Formula & Space group & System & Functional & Work function [eV] \\
\hline
Pt3Te2 & R32 & (0001) face, 10.6 Å film & PBEsol & 5.15 \\